First-principles data

crystal & case & theory & remark & log10 of the uptake rate ratio of W(110) to SiO$_2$ at 150 °C \\
\hline
clean W(110) compared with amorphous SiO$_2$ with an OH density of 4.1 nm⁻² & initial uptake of HfCl4 after the inhibitor 1-hexene (100 Pa; a layer with a one-molecule gap in each cell wherever it stays), 10 Pa precursor partial pressure & transition-state theory on r2SCAN+rVV10 (no better than guessing on published processes) & this method missed its lab check on sticking probabilities; first steps on ideal surfaces, not a film's selectivity; one patch of a glass that a learned potential made; the slab has a lower form; this approach missed its lab check on selectivity; uptake on SiO2 is rough; uptake on W(110) is rough & -1.0 \\